Simulation summary

1. monoclinic Zr4S5Se3 [Pm, #6]: GFN1-xTB (tight binding) (remark: doubtful: it relaxed to a cell whose proportions differ from the given one's by over 8%) computed min. direct gap 0.201 eV
2. wurtzite HgS [P63mc]: r2SCAN meta-GGA ρ 7.373 g/cc, unit cell dimension a 4.201 Å, unit-cell parameter c 6.856 Å, average distance from the Hg site to its 4 nearest neighbors 2.572 Å; vs lab value: HgS (red, P3121): density 8.09 g/cm³ (298 K)
3. hexagonal zirconium(IV) sulfide (ZrS2) [P6_3/mmc, #194]: LDA+SOC computed VBM–CBM gap 0.00 eV; vs lab value: ZrS2 (P-3m1): band gap 1.82 eV
4. W2Mo2S5Se3, sheet, +1.2% uniaxial strain in its plane, at right angles to a shortest lattice vector: PET-MAD-S 1.6+D3(BJ) (machine-learned potential) strain energy 1.666 meV atom⁻¹, σ2D (uniaxial, tensile positive) 1.472 N/m
5. monoclinic IrNiGeSi [Pm, #6], -1.5% biaxial strain in the (001) plane: DFT (PBEsol) unit cell dimension a 5.305 Å, lattice parameter b 3.373 Å, unit-cell parameter c 6.037 Å, ρ 10.81 g/cc, average distance from each atom to its closest neighbor 2.344 Å, d_min(Ge–first shell) 2.357 Å
6. HfO2, sheet: WC electron band mass 1.43 m0
7. rhombohedral RbLiTaNbO6 [R3m, #160]: DFT (PBEsol) volume 12.8 Å3/atom
8. CrTeO6 [P4mm]: DFT (PBEsol) volume 12.9 Å3/atom